First-principles data

1. unimolecular decomposition of MoClBr2(g) to MoBr2(g) and Cl(g): ωB97M-V//ωB97X-D3(BJ) (remark: not checked against measurements) bond dissociation energy (BDE) at 0 K 3.89 eV
2. substitutional Si on the C site near the SiO2/4H-SiC(1-100) interface, 0.2 Å into the amorphous SiO2 from interface 1, at a site bonded to 1 O + 3 Si: HSE (remark: one site in one model; this method missed its lab check) E_vert(+1 → 0) − EV in 4H-SiC 1.04 eV, ionic relaxation energy in charge state 0 after a vertical transition from charge state +1 0.54 eV, E_vert(0 → +1) − EV in 4H-SiC 0.08 eV, ionic relaxation energy in charge state +1 after a vertical transition from charge state 0 0.43 eV, mass-weighted displacement ΔQ between charge states +1 and 0 1.2 amu^½ Å
3. c-Si, Al at a substitutional site next to a H interstitial (Al_Si–H_i), charge 0, atom: Si with 3 Si at 2.34 to 2.35 Å and 1 Al at 2.38 Å, 2.4 Å from the defect: r2SCAN ΔSCF (remark: such values missed their lab check; one k-point can split like atoms by about 0.3 eV; the frozen core may make Si's shifts 10 to 20% too large) Si 2p XPS chemical shift relative to the defect-free host -0.46 eV, Si 2p initial-state CLS vs. defect-free bulk -0.47 eV, final-state contribution to the Si 2p core-level shift relative to the perfect crystal 0.01 eV
4. amorphous phase of In-Ga-Zn-O with 1:1:4 cation stoichiometry, O vacancy (charge +1; the missing O was bonded to 2 In and 2 Zn; nearest metals In at 1.7 Å, Zn at 2.0 Å, Zn at 2.3 Å, Ga at 3.0 Å and In at 3.1 Å): HSE06 on r2SCAN geometries (remark: not checked against measurements; a learned potential made the glass; this form is never the stable one in HSE06) standard deviation σ of the entire In, Ga and H hyperfine pattern in ESR 267.1 mT, standard deviation of the full EPR spectrum due to In, Ga and H hyperfine splittings excluding the largest-contributing nucleus 8.2 mT, PR_spin (fraction of cell, ≈160 atoms) 0.056
5. Ag at the Cu(111)/TiN(111) coincidence interface with N-terminated TiN, one solute atom per 0.66 nm², matched at 4:3 surface cells, rotated by 30°, TiN strained by -2.4% and -2.4%: RPBE (remark: the same calculation in r2SCAN missed its lab check; an idealized interface, with no sites tried inside the TiN) Δ(2γ_int) per solute atom in the Rice-Wang model, solute on the TiN fracture surface (negative = embrittling) -0.04 eV
6. Si-terminated HfSi(210) (unit cell with b < c < a) with an adsorbed layer of CN, 1.07 nm² cell: rev-vdW-DF2 (remark: not checked against measurements; at best metastable in rev-vdW-DF2) adlayer formation energy per adsorbate at 7.5 nm⁻², from CH4(g), NH3(g) and H2(g) 2.40 eV
7. alpha-quartz SiO2 in P3_221, #154, Al dopant on a Si site next to a Cu interstitial (Al_Si–Cu_i), charge +1, spin 1/2, about C1 symmetry, nucleus: O with 1 Si at 1.64 Å, 1 Al at 1.81 Å and 1 Cu at 1.99 Å, 1.99 Å from the atom with the most spin: HSE smallest-magnitude principal value of the ¹⁷O hyperfine tensor -30.4 MHz, ¹⁷O HFC principal value Aii (second largest in magnitude) -30.5 MHz, ¹⁷O HFC principal value Aii (greatest in magnitude) -73.2 MHz, core-polarization contribution to the ¹⁷O isotropic hyperfine coupling constant 10.7 MHz
8. monoclinic Ga2O3, Mg dopant on a Ga site next to a H interstitial (Mg_Ga–H_i), in its lowest form at each charge: HSE (remark: not checked against measurements) trap level Et − Ev (+/0) 0.50 eV, d(ET − EV)/dp, +1/0 level -8 meV/GPa, pressure coefficient of the depth of the (+1/0) charge transition level below the conduction band edge 55 meV/GPa
9. CH3C(O)NC/Rh(111): rev-vdW-DF2 q_ads (Bader) -0.54 e, adsorption-induced work function shift Δφ for a surface area of 1.01 nm² per adsorbate -0.50 eV, highest harmonic vibrational frequency of the adsorbate 3070 cm^-1
10. CH2CCHCC/ScSi(010) (Sc/Si-terminated, axis convention c < a < b): optB88-vdW//rev-vdW-DF2 (remark: the same calculation in rev-vdW-DF2 missed its lab check) E_form using CH4 gas and H2 gas as references 6.43 eV
11. InGaZnO4 with an amorphous structure, Ga atom (bonded to 4 O; 2.46 Å from the defect) at interstitial H (charge +1; as a hydroxyl; nearest metals Zn at 2.3 Å, Ga at 2.5 Å, Zn at 2.6 Å, Ga at 2.7 Å and Zn at 3.4 Å): HSE06 on r2SCAN geometries (remark: such values missed their lab check; a learned potential made the glass) ⁷¹Ga C_Q 12.0 MHz
12. Hf-doped anatase TiO2 (1 Hf replacing Ti per 8 f.u.), (001) film at 0% biaxial strain, space group P-42m, the ideal anatase cell's axes a ≤ b: DFT-LDA (remark: the same calculation in PBEsol on the r2SCAN+rVV10 structure missed its lab check) electronic dielectric constant along a 6.53, high-frequency dielectric constant along b 6.53, ε∞ along c 5.91
13. gas-phase reaction Zn(vinyl)Cl → ZnHCl + C2H2: PBE0-D3(BJ) magnitude of the imaginary vibrational frequency at the first-order saddle point 791 cm^-1, breaking C-H bond length in the transition state 1.794 Å, breaking Zn-C bond length in the transition state 2.053 Å, Zn-H distance of the forming bond at the TS 1.613 Å
14. a-InGaO (In:Ga = 1:5), O atom (bonded to 3 Ga at 1.87 to 1.92 Å), defect-free, quenched sample 2: HSE06 on r2SCAN geometries (remark: such values missed their lab check; a learned potential made the glass) nuclear quadrupole coupling constant C_Q of ¹⁷O 7.16 MHz
15. asymmetric 46.4° grain boundary (12 -11 5)/(16 -3 -5) (Σ29) in CsCl-type RuAl: r²SCAN excess volume per unit area 0.28 Å, minimum Al-Al internuclear distance 2.57 Å, minimum Al-Ru distance 2.34 Å, minimum Ru-Ru internuclear distance 2.36 Å
16. conversion of adsorbed Ru(C2H5)Cl(CO)3 and adsorbed hydrogen into adsorbed RuCl(CO)3 and adsorbed C2H6 on Ru(0001): r2SCAN+rVV10//rev-vdW-DF2 (remark: this method puts whole depositions too far uphill; a ligand is bound by another atom than usual) reaction energy for separately adsorbed reactants and products -0.41 eV
17. a-Ta2O5 with an OH site density of 4.7 sites/nm², reaction O-H* + MoO2Cl2 → O-MoO2Cl* + HCl, 1.27 nm² cell, gas at 10 Pa: transition-state theory on rev-vdW-DF2//r2SCAN+rVV10 (remark: this method missed its lab check on sticking probabilities; a higher saddle may lie on the way; a lower path may exist; a proton moves first, over the path's highest saddle; includes a surface proton's move; one patch of a glass that a learned potential made; other bonds change too; the slab has a lower form; with estimated vibrations) log10 of the net rate per site in s⁻¹ at 150 °C, ignoring competing reactions 4.3, log10 of the net rate per site in s⁻¹ at 250 °C, ignoring competing reactions 4.2, log10 of the net rate per site in s⁻¹ at 350 °C, ignoring competing reactions 4.2, log10 of the net rate per site in s⁻¹ at 450 °C, ignoring competing reactions 4.1
18. gas-phase ion-pair formation e⁻ + ZrMe2 → ZrMe⁺ + CH3⁻ + e⁻: B2GP-PLYP-D3(BJ)//ωB97X-D3(BJ) (remark: not checked against measurements; a ground state's spin is unsure) thermochemical reaction threshold ΔE(0 K) 9.11 eV
19. ordinary oxygen site in the vicinity of the interface of amorphous SiO2 on amorphous InGaZnO4, model #2, 6.4 Å into the amorphous InGaZnO4 from interface 2, total charge +1, reaction: O-H → H on another O, sought towards the channel's middle: HISS (remark: one path at one site in one model; may include a change elsewhere in the stack; not checked against measurements) Ea,fwd 0.21 eV
20. gas-phase reaction Hf(NEtMe)4 + NH3 → Hf(NH2)(NEtMe)3 + HNEtMe: transition-state theory on r2SCAN-D4//PBE0-D3(BJ) (remark: not checked against measurements; the barrier from the reactants' complex may be much higher) base-10 logarithm of the per-molecule reaction rate in s⁻¹ at 200 °C and p(co-reactant) = 100 Pa 1.2, base-10 logarithm of the per-molecule reaction rate in s⁻¹ at 300 °C and p(co-reactant) = 100 Pa 1.3, base-10 logarithm of the per-molecule reaction rate in s⁻¹ at 400 °C and p(co-reactant) = 100 Pa 1.5
21. the gas-phase dissociative ionization e⁻ + InCl(OH2) → In(OH2) + Cl⁺ + 2 e⁻: PBE0-D3(BJ)//ωB97X-D3(BJ) (remark: not checked against measurements) thermochemical reaction threshold ΔE(0 K) 17.56 eV
22. CH3CCHC(a) → CH2CCHC(a) + H(a) on CoSi(100)-Co/Si: harmonic transition-state theory on optB88-vdW//rev-vdW-DF2 (remark: the same calculation in rev-vdW-DF2 missed its lab check on barriers) log10(kf/s⁻¹) at 200 °C 5.2, log10(kf/s⁻¹) at 300 °C 6.6, log10(kf/s⁻¹) at 400 °C 7.5, log10(k_rev/s⁻¹) at 300 °C, per site at unit coverages 10.2
23. hydroxylated Y2O3 (bixbyite) (111), 3.1 bridging OH/nm^2, reaction O-H* + HfCl4 → O-HfCl3* + HCl (first ligand exchange), 1.94 nm² cell: transition-state theory on ωB97M-V//r2SCAN+rVV10 (remark: r2SCAN+rVV10 missed its lab check on barriers; a barrierless path may exist; a lower path may exist; the products lie above the transition state; the saddle may be that of another motion) log₁₀ of the first-order rate constant for reaction from the adsorbed state, in s⁻¹, at 100 °C -7.5, log₁₀ of the first-order rate constant for reaction from the adsorbed state, in s⁻¹, at 200 °C -3.0, log₁₀ of the first-order rate constant for reaction from the adsorbed state, in s⁻¹, at 300 °C 0.0, log₁₀ of the first-order rate constant for reaction from the adsorbed state, in s⁻¹, at 400 °C 2.0
24. niobium-doped 2H-MoSe2 (P63/mmc) at a doping concentration of 2.0×10²¹ cm⁻³ (12.5% of Mo sites), bulk layered crystal, periodic array of neutral dopants, at the undoped r2SCAN+rVV10 lattice, no spin-orbit coupling: TASK on r2SCAN+rVV10 geometries (remark: the same calculation in HSE06 missed its lab check) optical mass for E ∥ c in the rigid-band model of the undoped crystal at matched hole density 1.59 m₀, optical mass m*_opt normal to c (undoped host, rigid bands, same hole concentration) 0.857 m₀
25. one added water molecule (whole or as two hydroxyls) in amorphous Ga-Zn oxide (Ga:Zn = 5:1), at a site beside a void where it rests at charge 0 as two hydroxyls, with O bonded to Ga at 1.93 Å, Ga at 2.10 Å, and O bonded to Ga at 1.90 Å, Ga at 1.97 Å, Fermi level at the conduction band minimum, against water vapour: HSE (remark: a learned potential made the glass; not checked against measurements, and a related check on crystals missed; without dispersion; one site in one model) charged-state formation energy (q = 0) 0.19 eV
26. Hf adatom defect on a suspended 1T-SnS2 monolayer: HSE (remark: depends on the cell's size; the same atoms are lower as another defect; not checked against measurements) binding energy of the free neutral atom to the sheet (positive if bound) 6.05 eV
27. W in Im-3m, #229, vacancy-trapped chlorine: r²SCAN (remark: not checked against measurements) log10 of the vacancy concentration per host atom required to trap 50% of the Cl at 100 °C -101.6, log10 of the vacancy concentration per host atom required to trap 50% of the Cl at 400 °C -56.8, log10 of the vacancy concentration per host atom required to trap 50% of the Cl at 800 °C -36.0
28. uncovered (111) face of copper, surface Cu atom (bonded to 9 Cu, and to Cl of the adsorbate; 0.1 Å above the adsorbate-free surface's top heavy atom; one of 4 alike) beside reacted MoOCl4 (split into Cl3MoO (on Cu) and Cl (on Cu)), coverage 1.14 per nm²: RPBE ΔSCF on r2SCAN+rVV10 geometries (remark: its lab check passed, but had no case like this; other products may be lower) binding energy of the Cu 2p3/2 photoemission line (zero at the Fermi level, calibrated using one measured line) 932.53 eV, ΔEB(Cu 2p3/2) relative to the substrate line -0.28 eV
29. the gas-phase dissociative electron attachment e⁻ + SnF2Cl → SnF2⁻ + Cl: CCSD(T)//ωB97X-D3(BJ) (remark: not checked against measurements) thermochemical reaction threshold ΔE(0 K) 0.44 eV
30. gas-phase dissociation CHF2CN⁻ (much stretched) → CHF2 + CN⁻, parent molecule: difluoroacetonitrile: ωB97M-V//ωB97X-D3(BJ) (remark: not checked against measurements; the ion is at best metastable; a dipole-bound anion wouldn't show in this basis) dissociation energy D_0 0.70 eV
31. RuSi in Pm-3m, #221, antisite mixing between the sublattices, long-range order parameter 0.51, where 1 is ordered and 0 random, atoms at rest, averaged over directions: LDA + Kubo-Greenwood on PBEsol geometries (remark: not checked against measurements; the true value may be far higher, owing to localization; the lattice partly rebuilt itself on relaxing; a cell changed shape, which a film might not allow) residual (zero-temperature) resistivity 311 μΩ·cm
32. wurtzite Ga0.67Sc0.33N(0001) capacitor with short-circuited Pt(111) electrodes, 8 cation planes thick, ordered alloy with zigzag chains of the rarer cation, fcc Pt strained to fit the film, abrupt single-domain model, planes counted from the interface that the polarization points away from: r2SCAN+rVV10 (remark: not checked against measurements) out-of-plane polar cation–anion displacement in cation layer 1 0.54 Å, out-of-plane polar cation–anion displacement in cation layer 2 0.59 Å, out-of-plane polar cation–anion displacement in cation layer 3 0.59 Å, out-of-plane polar cation–anion displacement in cation layer 4 0.59 Å, out-of-plane polar cation–anion displacement in cation layer 5 0.59 Å, out-of-plane polar cation–anion displacement in cation layer 6 0.58 Å